DFT results

DFT-r2SCAN gives Cu$_2$S$_4$SnZn (space group P-42c) a hole polaron mass of 0.72 m_e.
DFT-r2SCAN gives BaHgO2 (space group R-3m) a hole polaron mass of 5.6 m_e.
DFT-r2SCAN gives Ca5Si2N6 (space group C2/c) a hole polaron mass of 3.2 m_e.
r²SCAN+rVV10 and r²SCAN predicts that ordered CdSe$_{0.25}$S$_{0.75}$ (space group R3m) has a hole polaron mass of 1.3 m_e.
r²SCAN+rVV10 and r²SCAN predicts that ordered BaTe$_{0.8}$Se$_{0.2}$ (space group Immm) has a hole polaron mass of 0.95 m_e.
DFT-r2SCAN gives GeTa2O6 (space group Cc) a hole polaron mass of 7.5 m_e.
DFT-r2SCAN gives InCu$_{2}$BSe$_{4}$ (space group I$\bar{4}$) a hole polaron mass of 1.1 m_e.
DFT-r2SCAN predicts that BaSr2Hf2O7 (space group I4/mmm) has a hole polaron mass of 7.7 m_e.
DFT-r2SCAN predicts that beta-VO(PO4) (space group Pnma) has a hole polaron mass of 8.8 m_e.
DFT-r2SCAN predicts that chalcopyrite ZnGeAs2 (space group I-42d) has a hole polaron mass of 0.24 m_e.
r²SCAN+rVV10 and r²SCAN gives Ga$_2$STe$_3$Zn (space group P1) a hole polaron mass of 0.47 m_e.
DFT-r2SCAN predicts that Cu$_2$SSe$_3$SiZn (space group Cm) has a hole polaron mass of 0.75 m_e.